DFT results

rev-vdW-DF2//r2SCAN+rVV10 run on methylated amorphous SiO2 (a model of SiOCH), with 2.8 Si-CH3 and 1.4 OH per nm², inhibitor layer of butyltrihydroxysilane (bound by Si(nBu)(OH)3 → SiC4H11O3* + H*, opening a bond of the surface), 1.45 nm² cell (remark: r2SCAN+rVV10 missed its lab check on layers' densities and losses; one patch of a glass that a learned potential made; the slab may have a lower form) finished: saturation coverage, until sites run out or further molecules gain over 0.5 eV less than the first = 2.8 molecules per nm²